- TiCu₇Al₅ (space group C2), neutral vacancy on the Al sublattice (V_Al) (next to 6 Al, 7 Cu and 1 Ti), 26-atom cell: HSE06 hybrid DFT density of electronic states g(E) within roughly 0.4 eV on either side of the Fermi level 0.334 states/eV per atom
- rutile VO₂: WC density of electronic states g(E) within roughly 0.4 eV on either side of the Fermi level 0.505 states/eV per atom, DOS spin polarization near E_F 81.51 %, largest local spin magnetic moment μ_spin 0.812 Bohr magnetons